First-principles data

r²SCAN+U predicts that LiVO3 in C2 has an enthalpy of formation of -2.37 eV per atom.

DFT-PBE gives NiP in Pbca an enthalpy of formation of -0.46 eV per atom.

DFT-r2SCAN gives BaLa2O4 in P63/mmc an enthalpy of formation of -3.40 eV per atom.

DFT-r2SCAN gives CsZnVF6 in Imma an enthalpy of formation of -3.07 eV per atom.

DFT-r2SCAN predicts that Mn2BeSi3 in I41md has an enthalpy of formation of -0.28 eV per atom.

r²SCAN+rVV10 predicts that Fe2AsSe3 in C2/m has an enthalpy of formation of -0.29 eV per atom.

DFT-r2SCAN gives MgAsN in Pnma an enthalpy of formation of -0.50 eV per atom.

r²SCAN+rVV10 gives ThCoGeH2 in P-6m2 an enthalpy of formation of -0.51 eV per atom.

r²SCAN+D4 predicts that NH4PCl4 in P21 has an enthalpy of formation of -0.73 eV per atom.

DFT-r2SCAN gives MgReH9 in R3 an enthalpy of formation of -0.13 eV per atom.

DFT-r2SCAN gives D019 Mn3Ge an enthalpy of formation of -0.12 eV per atom.

DFT-r2SCAN gives V5Mn2Sn in I4/mmm an enthalpy of formation of -0.05 eV per atom.

When TeO2 (P41212) is measured, the formation enthalpy is -77.69 kcal/mol (298 K). DFT-HSE06 gives TeO2 in P-421c an enthalpy of formation of -0.92 eV per atom.

DFT-r2SCAN gives LiNiCl3 in R3c an enthalpy of formation of -1.42 eV per atom.

r²SCAN+U+rVV10 gives Cs3Mo2Cl9 in P63/mmc an enthalpy of formation of -1.82 eV per atom.

r²SCAN+rVV10 predicts that BaBiF6 in P-1 has an enthalpy of formation of -3.06 eV per atom.

DFT-r2SCAN predicts that Er2Rh3Ge in R-3m has an enthalpy of formation of -0.98 eV per atom.

When ThRu (orthorhombic, Cmcm) is measured, the formation enthalpy is -121.8 kJ/mol (298 K). DFT-r2SCAN gives ThRu in Pnma an enthalpy of formation of -0.50 eV per atom.

DFT-r2SCAN predicts that Y4Th3O12 in P1 has an enthalpy of formation of -3.95 eV per atom.

DFT-PBE predicts that Nb2Rh in I4/mcm has an enthalpy of formation of -0.26 eV per atom.

DFT-PBE predicts that TlCrICl2 in I4/m has an enthalpy of formation of -0.87 eV per atom.

DFT-r2SCAN predicts that NaBe2F5 in Cc has an enthalpy of formation of -3.36 eV per atom.

HSEsol predicts that CsCu2Cl3 in Cmcm has an enthalpy of formation of -1.18 eV per atom.

r²SCAN+rVV10 gives Tl2SrV4O12 in P4/mmm an enthalpy of formation of -2.44 eV per atom.